[r2SCAN meta-GGA] FePt4Pd4 (space group I4/mmm), (110) surface, 5.8 Å film: total magnetic moment per atom = 0.61 μB per atom
[PBEsol+SOC] Gd2O3, (11-20) film, about 7 Å thick: total magnetic moment per atom = 2.78 μB per atom
[HSE12s] TiAu, (100) film, about 14 Å thick: total magnetic moment per atom = 0.72 μB per atom
[r²SCAN+rVV10] SrNi₂F₆ (112̄0) (space group P3̄1m, no. 162), film 10.4 angstroms in thickness: total magnetic moment per atom = 0.44 μB per atom
[HLE17] CoNi, (001)-oriented slab, approximately 8 Å in thickness, {10-11}-oriented with respect to the parent hexagonal axes: total magnetic moment per atom = 1.18 μB per atom
[HISS] gadolinium disulfide (001) (space group P2₁/c, no. 14), film 3.9 angstroms in thickness: total magnetic moment per atom = 2.33 μB per atom
[r²SCAN+rVV10] Ca₂CrNbO₆ (010) (space group P2₁/c, no. 14), film 11.0 angstroms in thickness (remark: not the ground state): total magnetic moment per atom = 0.30 μB per atom
[r2SCAN meta-GGA] RhNi₄Cu₄ (space group I4/mmm, no. 139): total magnetic moment per atom = 0.25 μB per atom
[DFT (PBEsol)] Co4Pd (space group P-3m1), (10-11) surface, 8.8 Å film: total magnetic moment per atom = 1.46 μB per atom
[r2SCAN meta-GGA] NbMo2CrN2 (space group P4mm) (remark: doubtful): total magnetic moment per atom = 0.36 μB per atom
[SOGGA] MnPt₂Zn₈ (010) (space group Immm, no. 71), film 10.5 angstroms in thickness (remark: not the ground state): total magnetic moment per atom = 0.32 μB per atom
[HSE06 hybrid DFT] Ir₈Rh, (100)-oriented slab, ~8 Å thick ({110} of the parent cubic lattice), outermost Ir replaced by Ni: total magnetic moment per atom = 0.31 μB per atom
[HISS] Ba₂CuP₂O₈ (space group C2/m, no. 12) (remark: not the ground state): total magnetic moment per atom = 0.08 μB per atom
[r2SCAN meta-GGA] Fe₁₂Ga₃Ge (space group Imm2, no. 44): total magnetic moment per atom = 1.81 μB per atom
[r2SCAN meta-GGA] Rb₂CoO₃ (001) (space group Cmce, no. 64), film 13.0 angstroms in thickness (remark: not the ground state): total magnetic moment per atom = 0.67 μB per atom
[HISS] EuFeO3 (space group Pnma), (100) surface, 10.7 Å film (remark: not the ground state; doubtful: the result may owe much to the strain of another method's geometry): total magnetic moment per atom = 2.00 μB per atom
[r2SCAN meta-GGA] Fe₃SnGe (101̄1) (space group R3̄m, no. 166), film 8.5 angstroms in thickness: total magnetic moment per atom = 1.52 μB per atom
[WC] D019 Fe₃Ge (101̄1), film 6.0 angstroms in thickness: total magnetic moment per atom = 1.58 μB per atom
[BEEF-vdW] Cu₄MnTe₄ (space group I4̄2m, no. 121): total magnetic moment per atom = 0.35 μB per atom
[PBEsol+SOC] Y6FeSn2 (space group P-62m), (10-10) surface, 7.0 Å film: total magnetic moment per atom = 0.00 μB per atom
[HSE06 hybrid DFT] TiIr₂RhAl₄ (112̄0) (space group R3̄m, no. 166), film 6.4 angstroms in thickness (remark: not the ground state): total magnetic moment per atom = 0.14 μB per atom
[r2SCAN meta-GGA] Co₅Pd (110) (space group P4/mmm, no. 123), film 5.4 angstroms in thickness: total magnetic moment per atom = 1.65 μB per atom
[HSE06 hybrid DFT] In2AuCoSb2, (11-20) film, about 9 Å thick (on the ordered crystal's own axes), with Ag for the outermost In: total magnetic moment per atom = 0.29 μB per atom
[HSE06 hybrid DFT] Fe₅Ni₄Ir₂Ga (space group P1, no. 1): total magnetic moment per atom = 1.58 μB per atom